First-principles data

## Cu3Au-type Pt3Ge
HISS results
elastic constant C44: 69.75 GPa
Poisson's ratio (Hill average): 0.393
longitudinal speed of sound in a polycrystal: 4.186 km/s
transverse speed of sound in a polycrystal: 1.758 km/s
elastic Debye temperature: 240.6 K

## LiRhSi2O6 in R3
CHGNet 0.3.0 (machine-learned potential) results
bulk modulus: 187 GPa

## MnCrP2 in P63/mmc, in the MnWP2 lattice
PBEsol results
bulk modulus: 104 GPa

## Y2Si2O7 in Fd-3m
PBEsol results
computed band gap: 4.9 eV

## In2SeS in Cm
LDA results
mean electron mass: 0.25 electron masses

## Mg3Nb6O11 in P-3m1, +1.5% biaxial strain in the (10-10) plane, other dimensions held
LC-ωPBE results
computed smallest direct gap: 6.754 eV

## NbRu4Al3 in I41/amd
r2SCAN results
energy of formation: -0.7 eV per atom

## Sr2CdGeN in P21/m, -3% biaxial (001) strain at constant perpendicular cell length
LDA results
density of states within about 0.2 eV of the Fermi level: 0.429 states/eV per atom

## Si3C2Sn in P3m1, under 4 GPa
optB88-vdW results
density of states within about 0.4 eV of the Fermi level: 0.108 states/eV per atom

## Ba3Mo2O9 in R-3m
vdW-DF-cx results
energy of formation: -3.0 eV per atom

## orthorhombic tridymite (SiO2) in C2221, +5.4% shear deformation between [001] and [100]
N12 results
energy relative to the unstrained cell: 3.888 meV/atom
shear stress: 1.866 GPa

## NbSb in P213
optB88-vdW results
remark: doubtful: it includes the strain energy of another functional's geometry
energy of formation: 0.0 eV per atom

## Zr6PtSe2 in P-62m
r2SCAN results
density of states within about 0.2 eV of the Fermi level: 0.449 states/eV per atom

## Al4N2AsSb in P-4m2, on the lattice of Ga4N2AsSb
r2SCAN results
computed band gap: 0.0 eV

## Ir2AuCu21 in P2/m
EV93 results
computed band gap: 0.0 eV

## Fe7Ni in P2/m
EAM (force field) results
bulk modulus: 165 GPa

## 1T-SiTe2, uniaxial [1-100] strain of -1.2%
rVV10 results
density of states within about 0.2 eV of the Fermi level: 0.514 states/eV per atom
mean Fermi velocity: 5.084 10⁵ m/s
energy relative to the unstrained cell: 0.751 meV/atom
uniaxial stress, positive in tension: -0.721 GPa

## MgHg2Te3 in Cc
WC results
hole mass (harmonic mean over directions): 0.104 m_e

## NpO2F2 in R-3m
rVV10 results
volume: 15 Å³ per atom

## CaMn2Sn2 in I4/mmm
PET-OMat-S (machine-learned potential) results
remark: not the ground state; doubtful: it relaxed to a cell whose proportions differ from the given one's by over 8%
lowest optical phonon at the zone centre (negative if imaginary): 51.89 cm⁻¹

## HfVNi4Si4 in Cmmm, in the HfZrNi4Si4 lattice
r2SCAN results
mean distance to the nearest neighbour: 2.377 Å
mean distance from the V site to its 16 nearest neighbours: 2.964 Å

## NiCu6 in C2/m, -0.75% uniaxial strain along [010]
GFN1-xTB (tight binding) results
energy relative to the unstrained cell: 0.067 meV/atom
uniaxial stress, positive in tension: -0.458 GPa

## VTi2Si2C5 in P3m1, (11-20) in-plane biaxial strain of -1.5%
AM05 results
density of states within about 0.2 eV of the Fermi level: 0.532 states/eV per atom
largest spin moment on one atom: 0.000 μB

## BaRh3Ge2 in P6/mmm
HSE06 results
computed band gap: 0.0 eV

## LiCuS in Cmcm
r2SCAN results
volume: 15 Å³ per atom

## Sb6TeO12 in R-3
PBEsol results
shear modulus (Hill average): 15.05 GPa
Young's modulus (Hill average): 39.03 GPa
elastic constant C11: 41.69 GPa
elastic constant C12: 17.29 GPa
elastic constant C13: 16.92 GPa

## rhombohedral BiFeO3 in R3c, +2% biaxial (11-20) strain at constant perpendicular cell length
HISS results
computed smallest direct gap: 4.396 eV
largest spin moment on one atom: 4.148 μB
experiment: unstrained BiFeO3 (R3c): ordered moment 3.8 μB (for Fe, approximate)

## MgYAu2 in P4/mmm
r2SCAN results
longitudinal speed of sound in a polycrystal: 3.538 km/s
transverse speed of sound in a polycrystal: 1.762 km/s
elastic Debye temperature: 215.5 K

## Pb2ScNbO6 in C2/m
MACE-MPA-0 (machine-learned potential) results
energy of formation: -2.4 eV per atom

## Y3GaO6 in Cmc21, uniaxial [100] strain of +2.4%
r2SCAN results
mean electron mass: 0.48 electron masses

## LuTaSe4 in P2/c, under 2 GPa
HSE06 results
lattice constant a: 6.417 Å
lattice constant b: 6.858 Å
lattice constant c: 6.672 Å
density: 7.818 g/cm³
mean distance to the nearest neighbour: 2.545 Å
shortest distance from Ta to its first shell of neighbours: 2.418 Å

## ReNi7 in Fm-3m
PBEsol results
density: 11.37 g/cm³
mean distance to the nearest neighbour: 2.489 Å
lattice constant a: 7.039 Å
mean distance from the Re site to its 12 nearest neighbours: 2.489 Å